DFT results

Formula & System & Functional & Remark & Electromechanical coupling kt² [%] \\
\hline
wz-AlN with a cation-site La concentration of 8.33% & cell and ions relaxed to zero stress, single Al₄₄La₄N₄₈ SQS cell & r²SCAN+rVV10 & this method missed its lab check & 6.3 \\